Q: What does r2SCAN give for Cs2PuBr5Cl (No. 8) (remark: doubtful: it includes the strain energy of another functional's geometry)?
A: The mixing energy relative to Cs2PuCl6 and Cs2PuBr6 in the P-3m1 structure is 1.837 meV/atom.